Relaxed structures from a DFT study of these cases:
- In on Si's site with added H near the interface of pseudomorphic Si0.75Ge0.25 on Si(001)
- In on Si's site near the interface of pseudomorphic Si0.75Ge0.25 on Si(001)

They can include metastable forms and reference structures, such as a clean host or a free molecule. Learned potentials proposed many of the starting structures, and made any amorphous part.

A periodic cell (Ge30HInSi209), relaxed in HSE06:
241
Lattice="12.174 0 0 0 12.174 0 0 0 32.9198" pbc="T T T"
Si 7.914 0.598 0.69
Si 11.562 1.855 0.699
Si 3.035 3.03 0.715
Si 6.678 4.288 0.693
Ge 10.342 5.475 0.718
Si 1.828 6.683 0.712
Si 5.467 7.925 0.711
Ge 9.119 9.134 0.717
Ge 0.628 10.306 0.695
Si 4.269 11.564 0.72
Ge 0.013 0.024 2.09
Si 3.659 1.214 2.082
Ge 7.309 2.444 2.084
Si 10.968 3.633 2.109
Si 2.404 4.848 2.061
Si 6.105 6.109 2.056
Si 9.752 7.309 2.122
Si 1.231 8.477 2.111
Si 4.856 9.738 2.089
Si 8.47 10.979 2.089
Ge 4.248 5.495 3.437
Si 7.911 6.71 3.435
Si 1.866 0.609 3.467
Si 5.469 1.795 3.461
Si 9.163 3.03 3.477
Si 0.602 4.275 3.459
Si 11.582 7.892 3.476
Si 3.04 9.135 3.466
Si 6.669 10.353 3.46
Ge 10.305 11.568 3.498
Si 6.089 0.002 4.836
Si 3.61 7.318 4.837
Si 7.296 8.517 4.785
Si 10.975 9.708 4.825
Si 2.469 10.973 4.821
Si 9.72 1.245 4.893
Ge 1.21 2.434 4.867
Ge 4.869 3.625 4.875
Ge 8.534 4.88 4.852
Si 0.006 6.077 4.854
Si 7.887 0.641 6.218
Si 10.386 5.464 6.248
Si 1.823 6.681 6.22
Ge 5.481 7.882 6.197
Ge 9.137 9.077 6.198
Ge 0.622 10.368 6.218
Si 4.263 11.616 6.195
Si 11.534 1.825 6.266
Si 3.03 3.049 6.281
Si 6.709 4.252 6.259
Si 0 0.029 7.636
Si 3.658 1.224 7.612
Si 7.306 2.439 7.613
Si 10.963 3.65 7.632
Si 2.43 4.878 7.617
Si 6.083 6.052 7.617
Si 9.725 7.246 7.614
Si 1.209 8.497 7.577
Ge 4.881 9.784 7.59
Ge 8.543 10.976 7.606
Si 1.834 0.632 8.977
Si 5.479 1.855 8.969
Si 9.131 3.026 8.983
Si 0.616 4.267 8.994
Si 4.264 5.446 8.975
Si 7.907 6.645 8.966
Ge 11.557 7.915 8.998
Ge 3.006 9.144 8.993
Si 6.713 10.35 8.987
Si 10.38 11.574 9.017
Si 1.258 2.454 10.347
Si 8.495 4.838 10.337
Ge 6.116 0.021 10.357
Si 9.735 1.212 10.357
Si 4.872 3.649 10.364
Si 0.031 6.075 10.378
Ge 3.661 7.266 10.398
Ge 7.319 8.502 10.366
Si 10.955 9.762 10.405
Si 2.371 10.99 10.36
Ge 11.595 1.796 11.733
Si 3.051 3.066 11.737
Si 6.699 4.249 11.728
Ge 10.323 5.506 11.725
Ge 4.216 11.585 11.741
Si 7.951 0.615 11.764
Si 1.813 6.673 11.785
Si 5.502 7.871 11.78
Si 9.14 9.159 11.771
Si 0.609 10.343 11.761
Si 3.619 1.258 13.121
Si 7.316 2.435 13.094
Si 2.453 4.864 13.138
Si 6.116 6.054 13.127
Si 9.7 7.335 13.13
Si 1.245 8.526 13.113
Si 8.532 10.97 13.142
Ge 10.962 3.657 13.167
Ge 4.871 9.718 13.157
Si 0.014 12.135 13.153
Si 1.84 0.597 14.485
Ge 5.479 1.832 14.515
Si 9.083 3.041 14.496
Si 0.652 4.263 14.518
Si 4.293 5.464 14.487
Si 7.909 6.699 14.512
Ge 11.559 7.944 14.496
Si 3.024 9.108 14.54
Si 6.719 10.365 14.521
Si 10.358 11.551 14.51
Ge 9.722 1.217 15.902
Ge 1.232 2.42 15.912
Si 4.872 3.682 15.913
Si 8.491 4.844 15.851
Ge 0.02 6.078 15.927
Si 3.702 7.276 15.853
Si 7.301 8.538 15.867
Si 10.953 9.767 15.912
Si 2.452 10.977 15.86
Si 6.091 12.153 15.911
Si 10.283 5.418 17.226
Si 1.925 6.695 17.249
Si 9.107 9.143 17.235
Si 0.634 10.403 17.219
Si 7.883 0.597 17.298
Si 11.558 1.834 17.314
Si 3.075 3.058 17.297
Si 6.694 4.277 17.27
Si 5.494 7.919 17.253
Si 4.262 11.559 17.262
Si 9.572 7.238 18.5
Si 1.44 8.62 18.488
Si 0.02 0.003 18.65
Si 3.672 1.213 18.636
Si 7.293 2.446 18.638
Si 6.057 6.091 18.643
Si 4.923 9.752 18.632
Si 8.533 10.954 18.646
Si 10.941 3.66 18.662
Si 2.428 4.868 18.662
In 11.749 7.526 19.71
Si 1.856 0.579 20.003
Si 5.482 1.829 20.011
Si 9.103 3.081 20.01
Si 0.623 4.189 20.032
Si 4.25 5.465 20.012
Si 7.868 6.705 20.003
Si 3.127 9.137 20
Si 6.721 10.366 20.011
Si 10.327 11.666 20
H 10.818 8.837 20.697
Si 6.089 0.007 21.374
Si 9.714 1.281 21.381
Si 1.239 2.377 21.373
Si 4.871 3.649 21.377
Si 8.51 4.897 21.372
Si 3.656 7.292 21.371
Si 7.299 8.54 21.376
Si 2.458 10.936 21.359
Si 0.067 5.897 21.53
Si 10.822 10.033 21.591
Si 7.902 0.62 22.746
Si 11.565 1.831 22.738
Si 3.047 3.039 22.739
Si 6.694 4.268 22.738
Si 5.476 7.914 22.736
Si 4.263 11.566 22.738
Si 10.326 5.449 22.775
Si 1.87 6.665 22.782
Si 9.043 9.177 22.837
Si 0.647 10.358 22.764
Si 0.001 0.011 24.114
Si 3.651 1.216 24.101
Si 7.298 2.443 24.106
Si 10.939 3.634 24.132
Si 2.468 4.853 24.135
Si 6.088 6.09 24.102
Si 9.74 7.309 24.109
Si 1.213 8.502 24.107
Si 4.862 9.739 24.099
Si 8.463 10.998 24.171
Si 1.826 0.621 25.47
Si 5.473 1.827 25.465
Si 9.12 3.023 25.484
Si 0.61 4.262 25.465
Si 4.283 5.468 25.484
Si 7.913 6.695 25.464
Si 11.561 7.912 25.471
Si 3.037 9.132 25.459
Si 6.651 10.359 25.503
Si 10.342 11.568 25.474
Si 6.06 0.012 26.848
Si 9.733 1.21 26.846
Si 1.216 2.443 26.832
Si 4.88 3.645 26.837
Si 8.518 4.864 26.826
Si 12.172 6.085 26.827
Si 3.651 7.305 26.818
Si 7.299 8.519 26.826
Si 10.952 9.739 26.828
Si 2.429 10.96 26.82
Si 7.901 0.601 28.194
Si 11.565 1.831 28.192
Si 3.045 3.048 28.188
Si 6.699 4.253 28.194
Si 10.344 5.473 28.182
Si 1.827 6.7 28.18
Si 5.474 7.909 28.179
Si 9.125 9.131 28.184
Si 0.607 10.35 28.18
Si 4.239 11.572 28.198
Si 0.003 0.001 29.541
Si 2.436 4.876 29.54
Si 6.075 6.082 29.541
Si 9.731 7.299 29.535
Si 1.219 8.526 29.538
Si 4.868 9.735 29.535
Si 8.515 10.953 29.549
Si 3.641 1.226 29.555
Si 7.301 2.428 29.553
Si 10.954 3.655 29.552
Si 1.821 0.61 30.91
Si 5.471 1.826 30.914
Si 9.126 3.038 30.906
Si 0.615 4.266 30.901
Si 4.254 5.48 30.909
Si 7.9 6.696 30.891
Si 11.561 7.907 30.883
Si 3.051 9.124 30.898
Si 6.686 10.346 30.9
Si 10.349 11.572 30.894
Si 8.492 4.866 32.244
Si 7.272 8.512 32.249
Si 10.952 9.734 32.225
Si 2.473 10.959 32.247
Si 9.743 1.216 32.268
Si 1.215 2.44 32.264
Si 4.854 3.653 32.272
Si 0.018 6.099 32.251
Si 3.648 7.304 32.274
Si 6.084 12.169 32.266

A periodic cell (Ge30HInSi209, charge -1, net moment 1 μB), relaxed in HSE06:
241
Lattice="12.174 0 0 0 12.174 0 0 0 32.9198" pbc="T T T"
Si 7.91 0.597 0.688
Si 11.559 1.852 0.695
Si 3.031 3.029 0.711
Si 6.673 4.287 0.69
Ge 10.338 5.473 0.715
Si 1.824 6.682 0.708
Si 5.463 7.924 0.71
Ge 9.115 9.132 0.716
Ge 0.624 10.304 0.691
Si 4.265 11.562 0.718
Ge 0.01 0.023 2.087
Si 3.655 1.214 2.08
Ge 7.306 2.443 2.082
Si 10.965 3.631 2.106
Si 2.401 4.848 2.059
Si 6.102 6.108 2.055
Si 9.748 7.307 2.121
Si 1.227 8.475 2.109
Si 4.853 9.737 2.089
Si 8.467 10.978 2.088
Ge 4.244 5.495 3.436
Si 7.907 6.71 3.435
Si 1.862 0.609 3.466
Si 5.465 1.795 3.46
Si 9.16 3.029 3.476
Si 0.599 4.275 3.458
Si 11.578 7.892 3.476
Si 3.036 9.134 3.465
Si 6.666 10.353 3.46
Ge 10.302 11.568 3.497
Si 6.086 0.003 4.837
Si 3.607 7.318 4.838
Si 7.293 8.517 4.786
Si 10.972 9.708 4.826
Si 2.465 10.974 4.822
Si 9.716 1.245 4.893
Ge 1.207 2.434 4.867
Ge 4.866 3.625 4.876
Ge 8.531 4.879 4.852
Si 0.003 6.076 4.854
Si 7.884 0.642 6.22
Si 10.383 5.464 6.25
Si 1.819 6.682 6.222
Ge 5.477 7.883 6.199
Ge 9.134 9.079 6.199
Ge 0.618 10.368 6.22
Si 4.259 11.617 6.197
Si 11.53 1.826 6.268
Si 3.026 3.049 6.283
Si 6.705 4.253 6.261
Si 12.171 0.03 7.639
Si 3.654 1.226 7.615
Si 7.303 2.441 7.616
Si 10.959 3.651 7.635
Si 2.427 4.879 7.62
Si 6.08 6.054 7.62
Si 9.722 7.247 7.616
Si 1.207 8.497 7.579
Ge 4.879 9.785 7.594
Ge 8.54 10.977 7.609
Si 1.831 0.634 8.982
Si 5.475 1.857 8.972
Si 9.127 3.03 8.988
Si 0.613 4.268 8.997
Si 4.261 5.448 8.979
Si 7.904 6.648 8.969
Ge 11.554 7.915 9.001
Ge 3.003 9.145 8.998
Si 6.71 10.353 8.993
Si 10.377 11.577 9.021
Si 8.492 4.842 10.343
Ge 6.114 0.026 10.364
Si 9.733 1.215 10.361
Si 1.255 2.456 10.351
Si 4.869 3.652 10.369
Si 0.028 6.076 10.383
Ge 3.659 7.267 10.404
Ge 7.317 8.503 10.372
Si 10.951 9.764 10.409
Si 2.368 10.992 10.365
Ge 11.592 1.8 11.74
Si 3.048 3.069 11.743
Si 6.695 4.255 11.735
Ge 10.32 5.509 11.732
Ge 4.213 11.586 11.748
Si 7.95 0.622 11.772
Si 1.809 6.675 11.792
Si 5.5 7.873 11.788
Si 9.138 9.162 11.777
Si 0.605 10.344 11.765
Si 3.616 1.26 13.126
Si 7.32 2.447 13.103
Si 2.45 4.867 13.146
Si 6.11 6.057 13.139
Si 9.7 7.339 13.139
Si 1.239 8.527 13.121
Si 8.529 10.975 13.147
Ge 10.961 3.662 13.176
Ge 4.869 9.719 13.165
Si 0.009 12.135 13.157
Si 1.836 0.595 14.487
Ge 5.479 1.838 14.515
Si 9.086 3.055 14.514
Si 0.65 4.269 14.53
Si 4.284 5.473 14.503
Si 7.907 6.702 14.521
Ge 11.557 7.946 14.51
Si 3.02 9.109 14.546
Si 6.718 10.366 14.528
Si 10.353 11.555 14.515
Ge 9.722 1.222 15.911
Ge 1.226 2.416 15.913
Si 4.868 3.683 15.917
Si 8.506 4.862 15.875
Ge 0.023 6.082 15.946
Si 3.68 7.282 15.875
Si 7.3 8.538 15.876
Si 10.945 9.773 15.92
Si 2.442 10.975 15.863
Si 6.093 12.161 15.911
Si 0.63 10.392 17.226
Si 7.885 0.593 17.306
Si 11.557 1.835 17.326
Si 3.067 3.056 17.296
Si 6.697 4.274 17.268
Si 10.297 5.447 17.265
Si 1.907 6.712 17.287
Si 5.487 7.92 17.256
Si 9.106 9.129 17.25
Si 4.26 11.567 17.252
Si 1.362 8.605 18.536
Si 3.665 1.212 18.637
Si 7.297 2.444 18.642
Si 6.066 6.085 18.637
Si 9.634 7.267 18.558
Si 4.935 9.771 18.621
Si 10.945 3.667 18.67
Si 2.428 4.865 18.663
Si 8.55 10.952 18.652
Si 0.009 12.169 18.653
Si 1.842 0.591 20.004
Si 5.481 1.818 20.009
Si 9.109 3.068 20.016
Si 0.614 4.232 20.04
Si 4.266 5.433 19.994
Si 7.876 6.701 19.988
In 11.602 7.91 20.009
Si 3.11 9.204 19.954
Si 6.732 10.359 20.006
Si 10.35 11.605 20.028
H 2.105 7.03 20.393
Si 3.5 7.255 21.269
Si 9.723 1.249 21.368
Si 1.222 2.4 21.366
Si 4.871 3.634 21.378
Si 8.503 4.892 21.369
Si 7.284 8.52 21.367
Si 2.436 10.952 21.375
Si 6.09 12.17 21.37
Si 0.032 5.959 21.497
Si 10.908 9.854 21.462
Si 7.909 0.608 22.736
Si 11.559 1.822 22.736
Si 3.036 3.037 22.736
Si 6.691 4.258 22.734
Si 5.429 7.905 22.7
Si 4.257 11.566 22.733
Si 10.325 5.437 22.766
Si 1.816 6.641 22.831
Si 9.094 9.152 22.759
Si 0.601 10.374 22.759
Si 0.008 0.015 24.121
Si 3.648 1.216 24.098
Si 7.299 2.431 24.098
Si 10.931 3.625 24.123
Si 6.064 6.089 24.079
Si 9.727 7.301 24.085
Si 1.2 8.525 24.105
Si 4.851 9.728 24.082
Si 8.486 10.959 24.121
Si 2.459 4.836 24.155
Si 7.899 6.694 25.441
Si 1.825 0.626 25.475
Si 5.473 1.822 25.458
Si 9.116 3.015 25.479
Si 0.595 4.248 25.469
Si 4.279 5.462 25.485
Si 11.546 7.91 25.457
Si 3.03 9.132 25.454
Si 6.663 10.346 25.466
Si 10.338 11.561 25.458
Si 9.725 1.198 26.837
Si 1.212 2.439 26.84
Si 4.88 3.639 26.834
Si 8.508 4.863 26.81
Si 12.164 6.085 26.816
Si 3.645 7.303 26.812
Si 7.292 8.514 26.81
Si 10.943 9.736 26.818
Si 2.427 10.959 26.817
Si 6.063 12.17 26.826
Si 7.894 0.593 28.186
Si 11.557 1.821 28.188
Si 3.044 3.049 28.187
Si 6.698 4.25 28.19
Si 10.335 5.47 28.171
Si 1.819 6.697 28.171
Si 5.47 7.907 28.171
Si 9.116 9.127 28.175
Si 0.6 10.346 28.172
Si 4.243 11.567 28.188
Si 3.642 1.221 29.548
Si 7.298 2.422 29.547
Si 10.947 3.651 29.543
Si 2.432 4.877 29.537
Si 6.072 6.08 29.534
Si 9.724 7.296 29.527
Si 1.214 8.523 29.531
Si 4.865 9.732 29.529
Si 8.509 10.948 29.543
Si 12.171 12.168 29.538
Si 1.819 0.606 30.902
Si 5.468 1.824 30.91
Si 9.121 3.033 30.901
Si 0.609 4.263 30.893
Si 4.251 5.48 30.905
Si 7.895 6.693 30.887
Si 11.556 7.904 30.877
Si 3.046 9.122 30.892
Si 6.681 10.343 30.897
Si 10.343 11.567 30.89
Si 8.488 4.863 32.239
Si 0.013 6.096 32.245
Si 7.268 8.51 32.247
Si 10.947 9.729 32.221
Si 2.47 10.957 32.243
Si 9.74 1.213 32.264
Si 1.212 2.437 32.257
Si 4.85 3.652 32.267
Si 3.644 7.304 32.271
Si 6.081 12.168 32.263

A periodic cell (Ge30HInSi209, charge -2), relaxed in HSE06:
241
Lattice="12.174 0 0 0 12.174 0 0 0 32.9198" pbc="T T T"
Si 7.912 0.599 0.687
Si 11.561 1.855 0.694
Si 3.034 3.031 0.711
Si 6.675 4.289 0.69
Ge 10.34 5.476 0.714
Si 1.826 6.684 0.708
Si 5.465 7.926 0.709
Ge 9.117 9.134 0.715
Ge 0.627 10.306 0.69
Si 4.266 11.565 0.717
Ge 0.012 0.025 2.087
Si 3.657 1.216 2.08
Ge 7.308 2.445 2.082
Si 10.966 3.633 2.106
Si 2.402 4.85 2.059
Si 6.103 6.11 2.055
Si 9.75 7.31 2.121
Si 1.229 8.477 2.109
Si 4.854 9.739 2.089
Si 8.468 10.98 2.088
Ge 4.245 5.497 3.437
Si 7.909 6.712 3.436
Si 1.864 0.61 3.467
Si 5.467 1.796 3.461
Si 9.161 3.031 3.477
Si 0.6 4.277 3.459
Si 11.58 7.894 3.477
Si 3.038 9.136 3.466
Si 6.668 10.355 3.461
Ge 10.304 11.57 3.497
Si 6.087 0.004 4.838
Si 3.608 7.32 4.84
Si 7.295 8.518 4.787
Si 10.974 9.709 4.827
Si 2.467 10.975 4.823
Si 9.717 1.247 4.894
Ge 1.208 2.436 4.868
Ge 4.867 3.626 4.877
Ge 8.532 4.881 4.853
Si 0.004 6.078 4.856
Si 7.885 0.643 6.222
Si 1.821 6.683 6.224
Ge 5.479 7.885 6.201
Ge 9.135 9.08 6.201
Ge 0.62 10.369 6.222
Si 4.261 11.618 6.199
Si 11.531 1.828 6.27
Si 3.027 3.051 6.285
Si 6.707 4.254 6.263
Si 10.384 5.466 6.251
Si 12.172 0.031 7.641
Si 3.656 1.226 7.617
Si 7.304 2.442 7.618
Si 10.96 3.653 7.638
Si 2.428 4.88 7.623
Si 6.081 6.055 7.622
Si 9.723 7.247 7.618
Si 1.207 8.498 7.582
Ge 4.879 9.786 7.597
Ge 8.541 10.978 7.612
Si 1.832 0.635 8.984
Si 5.476 1.858 8.975
Si 9.128 3.031 8.991
Si 0.614 4.269 9.001
Si 4.263 5.449 8.983
Si 7.905 6.648 8.972
Ge 11.555 7.916 9.005
Ge 3.004 9.145 9.002
Si 6.711 10.354 8.997
Si 10.378 11.577 9.024
Si 8.493 4.843 10.347
Ge 6.113 0.026 10.367
Si 9.734 1.215 10.364
Si 1.257 2.456 10.354
Si 4.87 3.653 10.372
Si 0.028 6.076 10.388
Ge 3.659 7.268 10.41
Ge 7.317 8.504 10.376
Si 10.952 9.764 10.413
Si 2.368 10.993 10.368
Ge 11.595 1.799 11.743
Si 3.049 3.071 11.747
Si 6.696 4.256 11.74
Ge 10.321 5.509 11.738
Si 7.95 0.623 11.774
Si 1.809 6.675 11.798
Si 5.5 7.874 11.794
Si 9.138 9.162 11.782
Si 0.606 10.342 11.769
Ge 4.213 11.587 11.752
Si 3.617 1.262 13.131
Si 7.321 2.446 13.107
Si 6.109 6.057 13.146
Si 9.7 7.34 13.145
Si 1.239 8.527 13.128
Ge 10.965 3.659 13.18
Si 2.45 4.867 13.153
Ge 4.867 9.72 13.171
Si 8.527 10.976 13.15
Si 0.01 12.134 13.16
Si 1.837 0.594 14.491
Ge 5.481 1.84 14.521
Si 9.089 3.053 14.516
Si 0.651 4.268 14.537
Si 4.283 5.473 14.512
Si 7.907 6.702 14.528
Ge 11.556 7.945 14.519
Si 6.716 10.367 14.533
Si 10.351 11.554 14.518
Si 3.02 9.108 14.555
Ge 9.723 1.22 15.917
Ge 1.231 2.414 15.919
Si 4.866 3.681 15.926
Si 8.514 4.86 15.876
Si 3.676 7.281 15.885
Si 7.294 8.539 15.882
Si 10.944 9.776 15.925
Si 2.442 10.977 15.87
Si 6.09 12.161 15.917
Ge 0.029 6.082 15.955
Si 0.63 10.39 17.232
Si 7.884 0.59 17.313
Si 11.559 1.837 17.331
Si 3.062 3.065 17.309
Si 6.705 4.271 17.265
Si 10.298 5.452 17.273
Si 1.907 6.714 17.303
Si 5.485 7.915 17.268
Si 9.101 9.13 17.252
Si 4.262 11.561 17.262
Si 1.348 8.605 18.549
Si 3.663 1.213 18.639
Si 7.296 2.443 18.646
Si 6.084 6.075 18.639
Si 9.625 7.273 18.563
Si 4.922 9.763 18.637
Si 10.948 3.669 18.676
Si 2.435 4.881 18.687
Si 8.544 10.948 18.661
Si 0.009 12.17 18.657
Si 1.841 0.596 20.012
Si 5.484 1.805 20.014
Si 9.108 3.074 20.02
Si 0.614 4.245 20.045
Si 4.303 5.404 19.989
Si 7.876 6.711 20
In 11.584 7.926 20.011
Si 3.094 9.198 19.963
Si 6.73 10.338 20.018
Si 10.348 11.609 20.032
H 2.091 6.75 20.189
Si 3.359 7.195 21.149
Si 9.722 1.254 21.369
Si 1.22 2.41 21.365
Si 4.889 3.621 21.383
Si 8.499 4.895 21.374
Si 7.262 8.508 21.4
Si 2.443 10.957 21.374
Si 6.092 12.157 21.372
Si 0.019 5.977 21.488
Si 10.904 9.865 21.472
Si 5.34 7.871 22.636
Si 7.909 0.607 22.738
Si 11.561 1.826 22.738
Si 3.04 3.043 22.733
Si 6.692 4.267 22.747
Si 4.263 11.557 22.741
Si 10.324 5.44 22.765
Si 1.801 6.654 22.818
Si 9.088 9.153 22.756
Si 0.608 10.376 22.759
Si 0.01 0.016 24.119
Si 3.652 1.217 24.094
Si 7.303 2.435 24.099
Si 10.931 3.63 24.123
Si 2.457 4.853 24.14
Si 6.065 6.123 24.062
Si 9.726 7.305 24.086
Si 1.203 8.525 24.109
Si 4.87 9.7 24.063
Si 8.485 10.957 24.124
Si 7.896 6.691 25.437
Si 3.042 9.138 25.444
Si 1.829 0.629 25.473
Si 5.474 1.826 25.457
Si 9.12 3.017 25.481
Si 0.603 4.251 25.462
Si 4.286 5.472 25.468
Si 11.547 7.917 25.456
Si 6.655 10.35 25.463
Si 10.339 11.564 25.456
Si 6.067 -0.001 26.825
Si 9.728 1.2 26.838
Si 1.214 2.443 26.836
Si 4.88 3.65 26.826
Si 8.512 4.869 26.81
Si 12.166 6.088 26.81
Si 3.647 7.307 26.802
Si 7.294 8.518 26.805
Si 10.942 9.738 26.819
Si 2.433 10.959 26.811
Si 7.896 0.598 28.186
Si 11.56 1.823 28.187
Si 3.047 3.053 28.183
Si 6.699 4.254 28.185
Si 10.34 5.471 28.169
Si 1.823 6.7 28.165
Si 5.471 7.91 28.165
Si 9.114 9.13 28.173
Si 0.604 10.349 28.168
Si 4.245 11.572 28.186
Si 3.645 1.225 29.545
Si 7.3 2.428 29.545
Si 10.951 3.653 29.542
Si 2.434 4.881 29.533
Si 6.074 6.084 29.53
Si 9.727 7.298 29.524
Si 1.216 8.525 29.527
Si 4.867 9.735 29.525
Si 8.509 10.951 29.543
Si 0 12.169 29.536
Si 1.821 0.61 30.901
Si 5.471 1.828 30.908
Si 9.124 3.038 30.9
Si 0.613 4.265 30.892
Si 4.253 5.483 30.903
Si 7.897 6.696 30.884
Si 11.558 7.907 30.874
Si 3.049 9.124 30.889
Si 6.681 10.345 30.896
Si 10.345 11.569 30.888
Si 8.49 4.867 32.239
Si 0.016 6.099 32.243
Si 7.269 8.512 32.245
Si 10.949 9.732 32.22
Si 2.472 10.96 32.241
Si 9.741 1.216 32.262
Si 1.215 2.439 32.257
Si 4.852 3.655 32.266
Si 3.646 7.306 32.269
Si 6.082 12.17 32.262
